Ge4 Hf1 N8 Si1 (C2/m, no. 12), -2.25% axial strain in the [001] direction by GLLB-SC => mean electron effective mass 0.23 m_e